{"compound": "monoclinic TaHfSe4", "space_group": "C2/m, #12", "system": "two-dimensional (2D) nanosheet, 3-layer-thick film", "method": "PBE+D3(BJ)", "mean density of states in a window of roughly ±0.2 eV centred on EF [states/eV per atom]": 0.381}
{"compound": "orthorhombic Cd3S2Se (1 0 0) surface", "space_group": "Imm2, #44", "system": "8.4 Å thick film", "method": "SCAN", "remark": "doubtful: it includes the strain energy of another functional's geometry", "surface energy σ [J/m2]": 0.42}